Calculated properties

Q: What does DFT-LDA give for Hf0.5Zr0.5O2 in the tetragonal P42/nmc structure with Lu replacing 6.25% of the cations, charge-balanced by vacancies on 1.56% of the O sites (coherent with the (001) plane of the polar phase at -2% biaxial strain, in its own most stable orientation, one SQS supercell (Hf15Zr15Lu2O63)) (remark: not checked against measurements)?
A: The shortest axis of the pseudocubic unit cell is 4.907 Å, the intermediate pseudocubic lattice parameter is 5.066 Å and the longest pseudocubic lattice parameter is 5.097 Å.

Task: estimate the hybrid DFT (HSE06) result for Hf0.5Zr0.5O2 in the tetragonal P42/nmc structure with Ba replacing 3.12% of the cations, charge-balanced by vacancies on 1.56% of the O sites (fully relaxed, single Zr16Hf15BaO63 SQS) (remark: not checked against measurements; the tetragonal cell is distorted, and is tetragonal only on average).
Answer: shortest axis of the pseudocubic unit cell 5.111 Å, intermediate pseudocubic lattice parameter 5.112 Å and longest pseudocubic lattice parameter 5.175 Å

Task: estimate the hybrid DFT (HSE06) result for tetragonal (P42/nmc) Hf0.5Zr0.5O2 with Mg on 3.12% of the cation sites and compensating vacancies on 1.56% of the O sites (stress-free, one quasi-random Zr16Hf15MgO63 cell) (remark: not checked against measurements).
Answer: shortest axis of the pseudocubic unit cell 5.069 Å, intermediate pseudocubic lattice parameter 5.070 Å and longest pseudocubic lattice parameter 5.183 Å

Task: estimate the DFT (r2SCAN) result for polar o-Hf0.5Zr0.5O2 with 6.25% of the cations replaced by Si (coherent with the (111) plane of the polar phase at -2% biaxial strain, in its own most stable orientation, one SQS supercell (Hf15Zr15Si2O64)) (remark: not checked against measurements).
Answer: shortest axis of the pseudocubic unit cell 4.985 Å, intermediate pseudocubic lattice parameter 5.028 Å and longest pseudocubic lattice parameter 5.291 Å